Calculated properties

| formula | space group | system | theory | remark | frequency of the lowest Γ-point optical mode (negative values denote imaginary frequencies) [1/cm] |
|---|---|---|---|---|---|
| MoP | P6̄m2 | +2% isotropic strain within the (112̄0) plane | PET-OMat-S (machine-learned potential) | - | 340.4 |
| LaZnSi | P63/mmc | - | PBEsol | - | 102.0 |
| monoclinic As2Se3 | P21/c | +2.25% biaxial strain in the (010) plane | rVV10 | - | 16.19 |
| Pt₅S₃Se₅Te₂ | P3m1 | P = 4 GPa | r2SCAN+D3(BJ) | - | 27.78 |
| C₂GaNiV₄ | P6̄m2 | - | MACE-MPA-0 (machine-learned potential) | - | 63.46 |
| CMn₃Zn | Pm3̄m | +2.4% isotropic strain within the (110) plane | PBEsol | - | 161.1 |
| tetragonal BFe₂ | - | P = 4 GPa | HSE06 | - | -187.8 |
| Cd₅S₂Se₂Te | R3m | - | PBEsol | - | 21.70 |
| Ba₂LaO₆Ru | P1̄ | - | PBEsol | not the ground state | 52.93 |
| LaOsSi3 | I4mm | -3% biaxial strain in the (001) plane | optB88-vdW | - | 121.6 |
| AgEu₂Mg | Amm2 | - | PBEsol | - | 65.26 |
| rocksalt SSc | - | under uniaxial strain of +1.2% in the [110] direction | HSEsol | - | 337.1 |